Computed values

According to r2SCAN+rVV10, YCuNiS4 in P3m1 has a volume of 18.8 Å³/atom. According to r2SCAN, Zn4Ge5As6Po in F-43m has a net magnetic moment of 0.00 μB/atom. According to r2SCAN, Ba2La2NbAs5 in P-1 has a volume of 30.0 Å³/atom. According to r2SCAN, ZrTi$_2$Si in #86 has a density of 5.05 g/cm³, an energy above competing phases of 93 meV/atom, a cohesive energy of 5.47 eV/atom and a states at Fermi level of 0.87 per eV per atom. According to r2SCAN+rVV10, MnAuNbS$_4$ in #156 (remark: the magnetic order is undecided) has a largest atomic moment of 3.29 μB, a magnetisation of 0.08 T, a size of the spin polarisation at Fermi level of 33 % and a lead of parallel spins over the best other order of 0.0 meV per magnetic atom. At the r2SCAN level, Zn2MoO5 in P21/c shows a density of 4.99 g/cm³, an energy above competing phases of 76 meV/atom and a cohesive energy of 4.67 eV/atom. At the r2SCAN level, the Ti$_5$VNi$_4$(111) surface in #83 shows a surface energy of 2.16 J/m2. According to r2SCAN+rVV10, GeRu$_2$O$_7$ in #20 has a net magnetic moment of 0.00 μB/atom.